Calculated properties

## near-interfacial V_O in an amorphous HfO2/In2O3 bilayer, both layers amorphous, layer: amorphous In2O3, distance from interface 1: 3.7 Å, bonded atoms: 3 In
HSE06 results
remark: one site in one model; shallow levels aren't counted; a lower structure may be missing
stable charge across the gap of amorphous In2O3: 2 e

## Ir(acac)(ads) + O(ads) → Ir(CH3C(O)CHC(CH2)O)(ads) + OH(ads) on Ir(100), acac: acetylacetonate
harmonic transition-state theory on RPBE//rev-vdW-DF2 results
log10 of the forward rate constant in s⁻¹ (200 °C, per site at unit coverages): 3.8
log10 of the forward rate constant in s⁻¹ (300 °C, per site at unit coverages): 5.3
log10 of the forward rate constant in s⁻¹ (400 °C, per site at unit coverages): 6.4
log10 of the backward rate constant in s⁻¹ (300 °C, per site at unit coverages): 1.4

## TiSi2O6 (amorphous), one CO molecule
PBE0-D3(BJ) on r2SCAN+rVV10 geometries results
remark: not checked against measurements; a learned potential made the glass
barrier to permeation (highest point of the easiest path through the glass, relative to the free gas, median over 5 cells): 1.02 eV

## hydroxylated monoclinic HfO2(-111) with 2.3 terminal OH and 2.3 bridging OH per nm², after 3.1 exchanges per nm² of OH for Cl, one impact of a neutral 25 eV Ar atom, 0° incidence, aim 0.1 Å from the highest Hf atom, line of flight 1.87 Å from O at 0 Å and 0.10 Å from Hf at −1.0 Å relative to the top, T_slab = 0 K, at F_max on the projectile
r2SCAN+rVV10 on r2SCAN geometries results
remark: not checked against measurements; one trajectory, not a mean
potential energy (relative to the slab at rest and the projectile far away): 19.75 eV

## rutile GeO2, diffusion of interstitial Zn, path: the lowest for long-range travel along one line, charge +2
r2SCAN results
remark: not checked against measurements
migration barrier: 0.06 eV
migration volume (positive if pressure raises the barrier): 0.2 Å³
slope of the migration barrier with tensile biaxial strain in the (001) plane: 0 meV/%
slope of the migration barrier with tensile strain under uniaxial stress along [100]: 0 meV/%

## SiO2(101) surface in the α-cristobalite phase with a silanol number of 4.9 OH/nm² (single silanols), etch step (*NH)SiF3 + H2O(g) → *NH2 + SiF3(OH)(g) (H2O breaking the last Si-N back bond), 1.63 nm² supercell
RPBE//r2SCAN+rVV10 results
remark: not checked against measurements; the reference surface relaxed to a lower form
adsorption energy before reaction (negative if bound): -0.40 eV
reaction energy (from the separated reactants to the separated products): -0.33 eV
reaction energy (from the separated reactants to the separated products, at the best site found): -0.41 eV
reaction energy (from the separated reactants to the adsorbed products, before desorption): -0.81 eV

## adsorbate-free Mo (110) facet, O atom (bonded to C and Si) of intact adsorbed SiPh(OMe)3, surface coverage 0.65 nm⁻²
r2SCAN on r2SCAN+rVV10 geometries results
Bader charge of O (ground state): -1.39 e

## Si, Sb on a lattice site neighboring Te on a lattice site, lowest formation energy configuration for each q
HSE06 results
remark: the pair may not be bound
transition level above valence band (+2/+1): 0.24 eV
pressure coefficient of the transition level's height above the valence band (+2/+1): -11 meV/GPa
pressure coefficient of the transition level's depth below the conduction band (+2/+1): -7 meV/GPa

## oxygen transfer to the surface (MoOBr* → MoBr* + O*) on Si-terminated Mo3Si(110) with an initial Si adatom density of 17.7 nm⁻², 1.35 nm² surface supercell
r2SCAN+rVV10//rev-vdW-DF2 results
remark: this method puts whole depositions too far uphill; the surface itself rearranges; an adsorbed state may be short-lived; the search may have missed a lower arrangement of the layer
reaction energy (each species adsorbed separately): -0.85 eV

## an extra Ti atom in amorphous Ti38B25N37, relaxed from the largest voids, mean over sites
RPBE on r2SCAN geometries results
remark: not checked against measurements; a learned potential made the glass; the glass settled further at some sites
solution energy (against bulk Ti): -1.41 eV

## amorphous multicomponent oxide with In, Ga and Zn cations in a mole ratio of 4:2:3, O atom (bonded to 1 In, 1 Ga and 1 Zn; 3.28 Å from the defect) at an O vacancy holding one H (charge -1; as H on metal; the missing O was bonded to 1 In, 1 Ga and 2 Zn; nearest metals Ga at 1.7 Å, Zn at 1.9 Å, Zn at 1.9 Å, In at 2.6 Å and Ga at 3.2 Å)
r2SCAN results
remark: such values missed their lab check; a learned potential made the glass; metals trap two of the electrons, and in HSE06 such forms are almost never as stable as charge +1
quadrupole coupling C_Q of ¹⁷O: 6.06 MHz
field-gradient asymmetry η: 0.21

## ZrSiO4 (I41/amd), P on Si's site, net spin 1 μB at charge -2 and 0 μB at charge -3, in a metastable form at charge -3
DD-r2SCAN + one-dimensional multiphonon theory with HSE06 coupling results
remark: one charge is never the lowest (negative U); a lower electronic state was found; the repulsion is overstated; such values missed their lab check badly, and real capture can be far faster
direct multiphonon capture cross-section at 300 K (electron capture at charge -2): 2.1e-23 cm²

## amorphous multicomponent oxide with In, Ga and Zn cations in a mole ratio of 1:3:2, O atom (neighbours Ga at 1.91 Å (which has 4 O), Zn at 1.96 Å (4 O), Zn at 2.11 Å (4 O), In at 2.20 Å (5 O); 2.18 Å from the defect) at an O vacancy (charge +2; the missing O was bonded to 3 Ga and 1 Zn; nearest metals Ga at 2.1 Å, Ga at 2.3 Å, Ga at 2.3 Å, Zn at 2.4 Å and Ga at 3.0 Å)
LAK ΔSCF on r2SCAN geometries results
remark: not checked against measurements; a learned potential made the glass; without the cell's charged background, about 0.2 eV higher per unit of positive charge
core-level O 1s binding-energy shift (relative to its element's mean in the defect-free film): 0.67 eV

## adsorbate-free Ta (110) facet, Ru atom (in C5H5Ru; bonded to 5 C, and to 4 Ta of the surface) of the adsorbed product of the step RuCp2 → Ru(C5H5)* + C5H5*, surface coverage 0.81 nm⁻²
r2SCAN on r2SCAN+rVV10 geometries results
remark: the product may have lower forms
Bader charge of Ru (ground state): -0.71 e
Bader charge of Ru (with the core hole, counting its charge): -0.86 e
adsorbate's gain of Bader electrons with the core hole (which overstates the charge transfer): 1.09

## amorphous multicomponent oxide with In, Ga and Zn cations in a mole ratio of 3:2:1, O atom (bonded to 2 In and 2 Ga; 2.68 Å from the defect) at an O vacancy holding one H (charge +1; as H on metal; the missing O was bonded to 1 In, 2 Ga and 1 Zn; nearest metals Ga at 1.9 Å, In at 2.4 Å, Zn at 2.5 Å, Ga at 2.6 Å and Ga at 3.5 Å)
LAK on r2SCAN geometries results
remark: such values missed their lab check; a learned potential made the glass
quadrupole coupling C_Q of ¹⁷O: 3.11 MHz

## bare diamond(100), with symmetric dimers (2×1), C atom (in CH3; bonded to 3 H, and to C of the surface) of reacted SiMe3Cl (split into C2H6ClSi (on C) and CH3 (on C)), coverage 0.99 per nm²
PBEsol ΔSCF on r2SCAN+rVV10 geometries results
remark: not checked against measurements; other products may be lower
core-level C 1s binding-energy shift (relative to C bonded to 3 H and Si in gaseous SiMe3Cl): -0.38 eV

## N-terminated ε-TaN(10-11) with S in place of one N atom in the top plane
rev-vdW-DF2 results
height of S above the clean surface's top atoms: 0.70 Å
displacement of S from the lattice site: 0.71 Å
distance from S to the nearest Ta: 2.43 Å
Bader charge of S: -1.03 e
largest displacement of a host atom: 0.09 Å

## ScAl3 (#221), diffusion of interstitial P, P_P2 = 1 bar, hypothetical dilute solution with compound formation suppressed
r2SCAN+rVV10 + harmonic transition-state theory on rescaled r2SCAN geometries and vibrations results
remark: not checked against measurements
log10 of the permeability in atoms/(m s) (400 °C): -2.0

## a-Ga2O3, O atom (neighbours Ga at 1.87 Å (which has 4 O), Ga at 1.91 Å (3 O), Ga at 1.95 Å (5 O); 3.55 Å from the defect) at an O vacancy (charge 0; the missing O was bonded to 4 Ga; nearest metals Ga at 2.0 Å, Ga at 2.1 Å, Ga at 2.3 Å, Ga at 2.3 Å and Ga at 3.1 Å), smeared by 1 eV, energy axis anchored to the peak position measured for ZnO
r2SCAN with a full core hole results
remark: not checked against measurements; a learned potential made the glass
peak cross-section of the O K-edge absorption (1st of 2 peaks): 1.30 Mb
peak cross-section of the O K-edge absorption (2nd of 2 peaks): 0.82 Mb

## H-terminated 4H-SiC(000-1), reaction Cl(g) + H* → HCl(g) (abstraction by a radical) at a surface C atom, 0.98 nm² surface cell
rev-vdW-DF2//r2SCAN+rVV10 results
remark: not checked against measurements
reaction energy (from the separated reactants to the separated products): -0.19 eV

## OH-terminated m-ZrO2(-111) (4.5 bridging OH nm⁻²), O atom (bonded to C; accepting an H bond from O) of intact adsorbed CoCp(CO)2, surface coverage 0.75 nm⁻²
HSE06 ΔSCF on r2SCAN+rVV10 geometries results
remark: its lab check passed, but had no case like this
core-level O 1s binding energy (from the vacuum level of the adsorbate-free surface, calibrated to one measured line): 538.67 eV
core-level O 1s binding-energy shift (relative to the substrate's own line): 4.04 eV

## zinc-blende CdTe (F-43m), Ag on Cd's site, charge -1, atom: Cd with 4 Te at 2.80 to 2.85 Å, 4.6 Å from the defect
r2SCAN results
Bader charge of Cd (ground state): 0.59 e
change in the Bader charge of Cd (from the perfect crystal): -0.01 e

## bare ZrN(100), etch step *Zr + *NH2 + HF(g) → *Zr-F + NH3(g) (HF turning NH2 into NH3; once the site has reacted with 2 HF), 1.36 nm² cell
r2SCAN+rVV10 results
length of the new Zr-F bond in the product: 1.94 Å

## thermal ALD of TiSi2 onto the (131) surface of C54 TiSi2 (a < b < c axis convention), Si/Ti-terminated, from Ti[CH3CH(CH3)O]4 and then SiH4, doses: 10 Pa for 2 s then 100 Pa for 10 s, with 5 s purges
a mean-field microkinetic model on RPBE//rev-vdW-DF2 (worse than guessing on published processes) results
remark: this model missed its lab check; growth from the precursor alone may be false; the model has no sink for the precursor's carbon, so any that stays limits growth; saturation is unsure, as dense layers rebuild the surface; no growth of TiSi2, with solid SiC favoured; that may be false, as this functional puts deposition too far uphill
net Si growth per cycle (100 °C): 0.00 atoms/nm²
net Ti growth per cycle (100 °C): 0.00 atoms/nm²
net Si growth per cycle (200 °C): 0.10 atoms/nm²
net Ti growth per cycle (200 °C): 0.051 atoms/nm²